Calculated properties

Formula & Case & Functional & Remark & Core-level Hf 4f7/2 binding energy (from the vacuum level of the adsorbate-free surface, calibrated to one measured line) [eV] \\
\hline
bare amorphous HfO2 substrate & surface Hf atom (bonded to 5 O, and to O of the adsorbate; 1.9 Å below the adsorbate-free surface's top heavy atom) beside reacted MeOH (split into CH3O (on Hf) and H (on O)), areal coverage of 0.84 per square nanometer & PBEsol ΔSCF on r2SCAN+rVV10 geometries & its lab check passed, but had no case like this; one small patch, and a learned potential made the glass; its calibration, in a metal, may not carry over; other products may be lower; less sure for a transition metal in a compound & 21.04 \\